Simulation summary

crystal, case, method, remark, result
amorphous Ga₂O₃ (a-Ga₂O₃), "O atom (bonded to 3 Ga; 3.68 Å from the defect) at interstitial H (charge -1; as H on metal; nearest metals Ga at 1.5 Å, Ga at 2.6 Å, Ga at 3.4 Å, Ga at 3.4 Å and Ga at 3.5 Å)", r2SCAN meta-GGA, such values missed their lab check; a learned potential made the glass; usually not the lowest form at this charge, quadrupole coupling C_Q of ¹⁷O 5.26 MHz; field-gradient asymmetry η 0.54
amorphous InGaZnO_x (In/Ga/Zn molar ratio 2/1/3), "O atom (bonded to 3 In and 1 Zn; 3.00 Å from the defect) at an O vacancy with one H 2.6 Å away (charge -1; as H on metal; the missing O was bonded to 3 In and 1 Zn; the metals nearest to the vacant site are In at 1.8 Å, Zn at 2.3 Å, In at 2.3 Å, In at 2.6 Å and Zn at 2.8 Å)", r2SCAN meta-GGA, "such values missed their lab check; a learned potential made the glass; it may ionize in a larger cell; metals trap two of the electrons, and in HSE06 such forms are almost never as stable as charge +1", quadrupole coupling C_Q of ¹⁷O -2.71 MHz; field-gradient asymmetry η 0.50
amorphous In₂O₃ (a-In₂O₃), "O atom (bonded to 3 In; 3.80 Å from the defect) at an O vacancy with one H 2.5 Å away (charge -1; as H on metal; the missing O was bonded to 3 In; the metals nearest to the vacant site are In at 1.7 Å, In at 2.0 Å, In at 2.5 Å, In at 3.3 Å and In at 4.0 Å)", LAK on r2SCAN geometries, "such values missed their lab check; a learned potential made the glass; it may ionize in a larger cell; metals trap two of the electrons, and in HSE06 such forms are almost never as stable as charge +1", quadrupole coupling C_Q of ¹⁷O 3.95 MHz
amorphous Ga-Zn oxide (Ga:Zn = 1:1), "O atom (bonded to 1 Ga and 3 Zn; to 1 Ga and 2 Zn without the defect; 2.63 Å from the defect) at interstitial H (charge -1; as a hydroxyl; nearest metals Zn at 2.2 Å, Zn at 2.3 Å, Ga at 2.4 Å, Ga at 2.5 Å and Zn at 2.6 Å)", LAK on r2SCAN geometries, such values missed their lab check; a learned potential made the glass; metals trap two of the electrons; includes a lasting rearrangement of the glass, quadrupole coupling C_Q of ¹⁷O 2.45 MHz